- AlN(0001), with three F for every four top Al atoms, C atom (bonded to N and Al of the surface) of reacted CF2 (split into C (on Al and N) and 2 × F (on Al)), coverage 1.00 per nm²: r²SCAN+rVV10 (remark: the slab has an unscreened polarization field; other products may be lower) bond length C-N (to the surface) 1.16 Å, bond length C-Al (to the surface) 2.01 Å, height above the adsorbate-free surface's top heavy atom -0.2 Å